Computed values

According to RPBE at r²SCAN's lattice, the complex formed by a substitutional Bi impurity and C in an interstitial position in Si-I (charge +1, Cs symmetry, local vibrational mode: the 3rd highest of 3, mostly of atoms other than the defect's C) has a harmonic wavenumber for a supercell of 64 lattice sites with single-k-point sampling of 533 cm-1.

According to PBEsol, the band of the rock of CH3 bonded to Si (the highest in wavenumber of 3 such; 3 modes per cell) at the reacting site after the step N-H* + SiMe3(NMe2) → N-SiMe3* + HNMe2 on α-cristobalite SiO2(101) at a coverage of 4.9 NH2 nm⁻² (1.6 nm² surface cell) (remark: such values missed their lab check in r2SCAN+rVV10; one of several forms of this termination; the product may have lower forms) has an intensity-weighted band centre (harmonic) of 836 cm-1.

According to RPBE at r²SCAN's lattice, the complex formed by C at the N position and a vacancy on the N sublattice in β-Si3N4 (P63/m) (charge 0, Cs symmetry, local vibrational mode: the only one, mainly a stretch of Si-C) has a vibrational frequency in the harmonic approximation of 1192 cm-1.

According to RPBE at r²SCAN's lattice, antisite C on the Si sublattice in 4H-SiC (4H polytype, charge 0, C3v symmetry, local vibrational mode: the 2nd highest of 3, 2-fold degenerate, in a phonon gap) (remark: its lab check passed, but had no case like this) has a vibrational frequency in the harmonic approximation of 709 cm-1.

At the PBEsol level, the band of the Si-O stretch of O bonded to two In and Si (one mode per cell) at the reacting site after the step O-H* + SiMe3(NMe2) → O-SiMe3* + HNMe2 on hydroxylated bixbyite-type In2O3(111) (3.4 bridging OH nm⁻²) (1.8 nm² surface cell) (remark: such values missed their lab check in r2SCAN+rVV10; the product may have lower forms) shows a vibrational frequency in the harmonic approximation of 897 cm-1.

According to RPBE at r²SCAN's lattice, Be at the Hf position in monoclinic HfO2 (P21/c) (charge -2, C1 symmetry, local vibrational mode: the 2nd highest of 2) (remark: its lab check passed, but had no case like this; may lie within the host's longitudinal optical band) has a vibrational frequency in the harmonic approximation of 866 cm-1.